BLYP predicts that MoNi3Cu2Pd2 (Pmm2) (1 + 1 superlattice) has a density of states within about 0.4 eV of the Fermi level of 1.030 states/eV per atom.
LAK predicts that Ag₃Sn (Imm2, orthorhombic) has a density of states within about 0.4 eV of the Fermi level of 0.263 states/eV per atom.